* amorphous InZnO_x (In/Zn = 2/1), 24 Zn atoms, non-defective cell, melt-quench realization 1: HSE06 on r²SCAN geometries (remark: such values missed their lab check; a learned potential made the glass) mean absolute C_Q(⁶⁷Zn) (all sites) 20.9 MHz, mean absolute ⁶⁷Zn quadrupolar coupling constant C_Q over the 18 sites coordinated by 4 O atoms 22.4 MHz, mean absolute ⁶⁷Zn quadrupolar coupling constant C_Q over the 6 sites coordinated by 5 O atoms 16.6 MHz
* amorphous InGaZnO_x (In/Ga/Zn molar ratio 2/2/1), 14 Zn atoms, non-defective cell, melt-quench realization 6: r²SCAN with semicore states (remark: such values missed their lab check; a learned potential made the glass) mean absolute C_Q(⁶⁷Zn) (all sites) 20.9 MHz, mean absolute ⁶⁷Zn quadrupolar coupling constant C_Q over the 8 sites coordinated by 4 O atoms 20.6 MHz, mean absolute ⁶⁷Zn quadrupolar coupling constant C_Q over the 5 sites coordinated by 5 O atoms 22.4 MHz
* amorphous InGaZnO_x (In/Ga/Zn molar ratio 5/1/6), 36 Zn atoms, non-defective cell, melt-quench realization 2: HSE06 on r²SCAN geometries (remark: such values missed their lab check; a learned potential made the glass) mean absolute C_Q(⁶⁷Zn) (all sites) 21.1 MHz, mean absolute ⁶⁷Zn quadrupolar coupling constant C_Q over the 29 sites coordinated by 4 O atoms 22.0 MHz, mean absolute ⁶⁷Zn quadrupolar coupling constant C_Q over the 7 sites coordinated by 5 O atoms 17.4 MHz
* amorphous InZnO_x (In/Zn = 1/2), 48 Zn atoms, non-defective cell, melt-quench realization 2: LAK on r²SCAN geometries (remark: such values missed their lab check; a learned potential made the glass) mean absolute C_Q(⁶⁷Zn) (all sites) 22.5 MHz, mean absolute ⁶⁷Zn quadrupolar coupling constant C_Q over the 39 sites coordinated by 4 O atoms 22.6 MHz, mean absolute ⁶⁷Zn quadrupolar coupling constant C_Q over the 7 sites coordinated by 5 O atoms 13.7 MHz